Computed values

WC run on orthorhombic TiZrN [Cmmm] (remark: doubtful: it includes the strain energy of another functional's geometry) finished: mixing energy relative to Zr2N and Ti2N in the Pnnm structure = 28.70 meV per atom
rSCAN run on ZrTi3N2 [Amm2] (remark: doubtful: it includes the strain energy of another functional's geometry) finished: mixing energy relative to Zr2N and Ti2N in the Pnnm structure = 40.28 meV per atom